Simulation summary

When HoPt5Si(112) in #123 is calculated with DFT-r2SCAN, the work function is 4.88 eV.

We ran r2SCAN+U on LiTaO3 in R-3c and found that its density is 7.39 g/cm³. As measured, LiTaO3 (3m, R3c) has a density of 7.45 g/cm³ (single crystal).

We ran the relaxation of a second structure type (r2SCAN+rVV10) on chalcopyrite copper indium diselenide and found that its computed change of the functional's gap to the α-NaFeO2-type form is 0.00 eV and its change of volume to the α-NaFeO2-type form is -17.6 %.

When Cu5V2O10 in #2 is calculated with r2SCAN+U, the computed least direct gap is 1.83 eV.

When the (11-20) surface of Mn6Co6Ga3Ge in R3m is calculated with DFT-r2SCAN, the work function is 4.65 eV.

When chalcopyrite CuBS2 is calculated with the RPA on the volume (on r2SCAN's orbitals), the volume by the RPA is 14.14 Å³ per atom.

When Cr3GeN in #113 (double counting: fixed, kelvin: 600) is calculated with PBEsol+DMFT at 600 K with a fixed double counting, the magnetic ions' share of the states at the poorer edge of the gap by DMFT, taken as 0 if there is no gap or a wide band sets it is 0.00 %.

When ReMnIr6 in #123 (double counting: fixed, bands: pbesol, kelvin: 600) is calculated with PBEsol+DMFT at 600 K with a fixed double counting, the magnetic ions' share of the states at the poorer edge of the gap by DMFT, taken as 0 if there is no gap or a wide band sets it is 0.00 %.

We ran DFT-HSE06 on RbSrBr3 in #74 and found that its computed least direct gap is 5.59 eV and its computed band gap with spin-orbit coupling is 5.43 eV.

When LuTa7O19 in P-6c2 is calculated with DFT-HSE06, the computed band gap is 4.85 eV.

When Ga2SiTe in #122 is calculated with HSE06, with r2SCAN's spin-orbit correction, the computed band gap in the cell is 1.27 eV.

When LaCu2GaGe in P4/nmm is calculated with DFT-r2SCAN, the computed band gap is 0.00 eV.